* NiCu2Al [I4/mmm], Ge substituting for Al, 11.1% Ge: rev-vdW-DF2 density of states within about 0.4 eV of the Fermi energy 0.423 states/eV per atom
* monoclinic In5ZnTe8 [C2, monoclinic]: r2SCAN+D3(BJ) density of states within about 0.4 eV of the Fermi energy 0.410 states/eV per atom
* LaYIrZn [F-43m]: GGA-PBEsol density of states within about 0.4 eV of the Fermi energy 0.593 states/eV per atom
* cubic Cr4ZrHf [F-43m, cubic], neutral Zr antisite on the Hf site (ZrHf), 24-atom cell: AM05 density of states within about 0.4 eV of the Fermi energy 0.815 states/eV per atom
* Ni7GaAs2 [I4/mmm]: LDA density of states within about 0.4 eV of the Fermi energy 0.595 states/eV per atom
* Ta2W5Mo [Pbam]: HSE06 density of states within about 0.4 eV of the Fermi energy 0.339 states/eV per atom
* hexagonal Zr2Hf [P-62m, hexagonal], Ta substituting for Zr (TaZr) (next to 6 Hf and 6 Zr), 6.25% Ta: GGA-PBEsol density of states within about 0.4 eV of the Fermi energy 1.171 states/eV per atom
* ZrRu3C [Pm-3m], Y substituting for Zr, 1 in 8: HSE06 density of states within about 0.4 eV of the Fermi energy 0.219 states/eV per atom
* hexagonal Cr2W [P63/mmc, hexagonal]: r²SCAN density of states within about 0.4 eV of the Fermi energy 1.217 states/eV per atom
* AlB2-type MgB2, Cu substituting for Mg (CuMg), 12.5% Cu: PBEsol+D3(BJ) density of states within about 0.4 eV of the Fermi energy 0.222 states/eV per atom
* tetragonal Al4ZnPd3Sr2 [P-4m2, tetragonal]: r2SCAN+SOC density of states within about 0.4 eV of the Fermi energy 0.515 states/eV per atom
* ScZr2Al [P4/mmm]: HSE06 density of states within about 0.4 eV of the Fermi energy 0.815 states/eV per atom